DFT results

| Crystal | Case | Functional | Remark | Activation barrier from the adsorbed reactant [eV] | Reverse activation barrier from the separately adsorbed products [eV] | Energy of the transition state less that on the clean surface, both relative to the gas [eV] |
|---|---|---|---|---|---|---|
| the reaction CO* → C* + O* on Mo(110) precovered with 6.2 Br per nm² | 1.12 nm² cell | rev-vdW-DF2 | this method missed its lab check on clean surfaces' barriers; the barrier may be too high, as the path starts above the reactants' lowest state | 1.03 | 2.52 | 0.29 |